compound	system	method	remark	result
Ru (0001), bare	reaction Ru(chd)(CO)3 → Ru(chd)(CO)2* + CO* (Ru(chd)(CO)3 = tricarbonyl(1,3-cyclohexadiene)ruthenium) at a full inhibitor layer of 3-hexyne (bound by hexyne → C6H9* + ½ H2; 3.2 per nm²), slab cell with a surface area of 1.57 nm²	optB88-vdW//r2SCAN+rVV10	not checked against measurements	reaction energy (from the separated reactants to the adsorbed products) -0.22 eV
HCOOH + Br → HCOO + HBr reaction with all species adsorbed on Mo(321)	-	RPBE//rev-vdW-DF2	not checked against measurements	reaction energy (each species adsorbed separately) 1.29 eV
methylated amorphous SiO2 with 2.8 × 10¹⁴ Si-CH3/cm² and 1.4 × 10¹⁴ OH/cm² (SiOCH model)	reaction MeSO3H → O3SMe* + H* (by O-H scission, opening one of the surface's Si-O bonds; MeSO3H = methanesulfonic acid), slab cell with a surface area of 1.45 nm²	optB88-vdW//r2SCAN+rVV10	not checked against measurements; one patch of a glass that a learned potential made; the slab may have a lower form	reaction energy (from the separated reactants to the adsorbed products) 0.31 eV
CHC(CF3)O + O → CC(CF3)O + OH reaction with all species adsorbed on Rh(211)	-	r2SCAN+rVV10//rev-vdW-DF2	not checked against measurements; the slab's lower magnetic state isn't used	reaction energy (each species adsorbed separately) -0.90 eV